{"formula": "amorphous In2O3", "case": "In atom (neighbours O at 2.11, 2.21, 2.22, 2.23, 2.45 and 2.51 Å; H at 1.92 Å; nearest metal In at 3.33 Å; 1.92 Å from the defect) at an O vacancy with one H 3.8 Å away (charge -1; as H on metal; the missing O was bonded to 3 In; the metals nearest to the vacant site are In at 1.8 Å, In at 1.9 Å, In at 2.2 Å, In at 3.5 Å and In at 3.5 Å)", "xc": "LAK ΔSCF on r²SCAN geometries", "remark": "not checked against measurements; a learned potential made the glass; it may ionize in a larger cell; metals trap two of the electrons, and in HSE06 such forms are almost never as stable as charge +1; without the cell's charged background, about 0.2 eV higher per unit of positive charge", "In 3d core-level binding energy shift relative to the In average in the defect-free film [eV]": -0.02}